SevenNet-0 (machine-learned potential) gives bismuth on the vanadium site (Bi_V) in a sheet of VPdTe₄ (site fraction 1/6) a ΔE_sub of 1.12 eV.
PET-MAD-S 1.6 (machine-learned potential) gives I substituting for Te (next to 4 Ge and 2 Sn) in Sn3Ge3Se4Te2 (Cm) (1 in 6) a ΔE_sub of 0.29 eV.
r2SCAN+rVV10 predicts that phosphorus on the selenium site (P_Se) (site 1 of 3) in WMo₃Se₆Te₂ (Cm) (site fraction 1/12) has a ΔE_sub of 1.26 eV.
PET-OMat-S (machine-learned potential) predicts that nickel on the cobalt site (Ni_Co) in La₅CoSn (P4/mmm) (site fraction 1/4) has a ΔE_sub of -0.33 eV.
vdW-DF3-opt1 gives aluminum on the gallium site (Al_Ga) in orthorhombic lanthanum gallium oxide (Pnma) (site fraction 1/8) (remark: doubtful: it includes the strain energy of another functional's geometry) a ΔE_sub of -3.29 eV.
MACE-MPA-0 (machine-learned potential) gives cadmium on the vanadium site (Cd_V) in AgNi₂VS₄ (P4̄2m) (site fraction 1/4) a ΔE_sub of 3.64 eV.
MACE-MPA-0 (machine-learned potential) gives manganese on the iridium site (Mn_Ir) in L12 TiIr₃ (Pm3̄m) (site fraction 1/24) a ΔE_sub of 0.69 eV.
r2SCAN+SOC predicts that cadmium on the tantalum site (Cd_Ta) (site 2 of 2) in 4Hb-tantalum disulphide (P6₃/mmc) (site fraction 1/12) (remark: doubtful: it includes the strain energy of another functional's geometry) has a ΔE_sub of 3.63 eV.